We ran r2SCAN+rVV10 on Ti2TaS6 (P-31m) and found that its absorption cross section per unit volume of a small sphere in water from 400 to 700 nm is 18 μm²/μm³ and its absorption cross section per unit volume of a small sphere in water from 700 to 1350 nm is 5.0 μm²/μm³.
When Hf2Ni4GaAl (P-3m1) is calculated with r2SCAN meta-GGA, the absorption cross section per unit volume of a small sphere in water from 400 to 700 nm is 14 μm²/μm³ and the absorption cross section per unit volume of a small sphere in water from 700 to 1350 nm is 7.3 μm²/μm³.
When Ta2MnB2 (Immm) is calculated with r2SCAN meta-GGA, the absorption cross section per unit volume of a small sphere in water from 400 to 700 nm is 14 μm²/μm³ and the absorption cross section per unit volume of a small sphere in water from 700 to 1350 nm is 4.5 μm²/μm³.
When TaNbRuPt (Pmmm) is calculated with r2SCAN meta-GGA, the absorption cross section per unit volume of a small sphere in water from 400 to 700 nm is 9.9 μm²/μm³ and the absorption cross section per unit volume of a small sphere in water from 700 to 1350 nm is 5.8 μm²/μm³.
We ran r2SCAN meta-GGA on Y6SbP3Se2 (C2/m) and found that its absorption cross section per unit volume of a small sphere in water from 400 to 700 nm is 10 μm²/μm³ and its absorption cross section per unit volume of a small sphere in water from 700 to 1350 nm is 15 μm²/μm³.
When Mg3Pd20Si6 (Fm-3m) is calculated with r2SCAN meta-GGA, the absorption cross section per unit volume of a small sphere in water from 400 to 700 nm is 23 μm²/μm³ and the absorption cross section per unit volume of a small sphere in water from 700 to 1350 nm is 4.5 μm²/μm³.
When NiIr2Zn5 (I4/mmm) is calculated with r2SCAN meta-GGA, the absorption cross section per unit volume of a small sphere in water from 400 to 700 nm is 24 μm²/μm³ and the absorption cross section per unit volume of a small sphere in water from 700 to 1350 nm is 4.3 μm²/μm³.
We ran r2SCAN meta-GGA on Y2RuZn16 (R3m) and found that its absorption cross section per unit volume of a small sphere in water from 400 to 700 nm is 15 μm²/μm³ and its absorption cross section per unit volume of a small sphere in water from 700 to 1350 nm is 4.0 μm²/μm³.